First-principles data

Within hybrid DFT (HSE06), the point defect Sb_{Si} in palladium silicide (Pd5Si) (Cmcm) (1/6 substitution) is found to have a substitution energy of 1.07 eV.

Within DFT (r2SCAN), the (001) surface of Nb4SbSe8 (F-43m) (5.3 Å film) is found to have an average DOS within approximately ±0.2 eV of the Fermi level of 0.779 states/eV per atom.